Calculated properties

LDA run on bct In(001) surface, 13.6-Å-thick slab finished: electronic density of states near the Fermi level (within about 0.2 eV) = 0.430 states/eV per atom
HSE06 run on ZnTiO2Cl2, sheet (remark: doubtful) finished: electron affinity χ = 5.0 eV
PBEsol run on GeO6Te2(010) surface (P2_1/c, #14), 6.9-Å-thick slab finished: specific surface energy = 0.5 J/m2
PBE run on vanadium cobalt silicide (VCoSi), slab model of the (110) surface, roughly 12 angstroms thick, using the ordered phase's crystallographic axes, outermost silicon atoms replaced by gallium finished: calculated E_gap = 0.0 eV
PBEsol run on Ru2Co2Pt3Ge2Si2 (P3m1) finished: ρ = 11.59 g/cm^3, nearest-neighbor distance averaged over all atoms = 2.437 Å, a-axis lattice constant = 4.085 Å, cell length c = 10.97 Å, average bond length from Co to its 11 closest atoms = 2.711 Å, average bond length from Pt to its 11 closest atoms = 2.691 Å
HSEsol run on bismuth bromide (BiBr3), Ti dopant on a Bi site (Ti_{Bi}) in a sheet, 12.5% Ti-doped finished: valence band maximum below the vacuum level = 7.0 eV
PET-OMat-S (machine-learned potential) run on ordered YSc1.5Al0.5N3 (Pmmm, #47) (remark: doubtful: the cell and its end members may not have kept one structure) finished: mixing enthalpy with respect to Pmmm YSc2N3 and Pmmm YAl2N3 = 38.48 meV/atom
PBEsol run on manganese iron cobalt phosphide (MnFe3Co4P4) (Pm, #6) finished: ΔEf = -0.7 eV atom⁻¹
MACE-MPA-0 (machine-learned potential) run on CMoN2Nb2 (P-6m2, #187) finished: Voigt–Reuss–Hill shear modulus = 105.8 GPa, Young's modulus (Voigt–Reuss–Hill average) = 286.3 GPa, C11 = 486.3 GPa, C12 = 244.3 GPa, C13 = 212.0 GPa, C33 = 626.1 GPa
PBE run on niobium arsenide (NbAs) (I4_1md, #109), (110) face, 8.5-Å-thick slab finished: WF = 4.0 eV
LDA run on SnTe (R-3m), sheet, 2 layers finished: electron affinity χ = 4.1 eV [expt.: SnTe (cubic, Fm-3m): electron affinity 4.5 eV (298 K)]
PBEsol run on Al4As2BSb3 (Cm, #8) finished: hole effective mass (harmonic mean over directions) = 0.186 m_0, mixing enthalpy with respect to Imm2 Al4BSb5 and Imm2 Al4BAs5 = 0.925 meV/atom
PBE run on ordered Ta0.5Nb0.5W (P2/m, #10), Zr dopant on a Nb site (Zr_{Nb}), 12.5% Zr-doped (remark: doubtful: the k-mesh, or the interpolation on it, may be too coarse) finished: electronic density of states near the Fermi level (within about 0.4 eV) = 0.732 states/eV per atom
WC run on L12 Fe3Ni (Pm-3m), (111) surface, 8.0 Å film finished: WF = 5.0 eV
r2SCAN run on zinc-blende AlP(110) surface, 17.4-Å-thick slab finished: electron affinity χ = 4.5 eV
PBEsol run on ordered Ga0.5Al0.5As0.5Sb0.5(11-20) surface (P3m1, #156), 8.4-Å-thick slab finished: specific surface energy = 0.5 J/m2